Calculated properties

rVV10 gives Co<sub>3</sub>CuAl<sub>4</sub> in P3m1 a B<sub>0</sub> of 120 GPa.
MS-PBEl gives chromium(II) sulfide in P6<sub>3</sub>/mmc (remark: not the ground state) a N(E) within ~0.2 eV of E<sub>F</sub> of 0.456 states/eV per atom, a spin polarization ratio near the Fermi energy of 62.39 % and a largest local magnetic moment (spin contribution) of 3.774 Bohr magnetons. In the lab, CrS (monoclinic, C2/c) shows an ordered moment of 3.4 μB (for Cr, neutron diffraction).
HSE06 gives HfSn<sub>2</sub>TiS<sub>8</sub> in C2/m (+1.2% biaxial strain in the (001) plane) a calculated band gap of 0.9 eV.
GGA-PBEsol gives Ti2Ir4Ni2B in I4/mmm (remark: without LO-TO splitting) a highest phonon wavenumber at q = 0 (without LO–TO splitting) of 731 cm-1.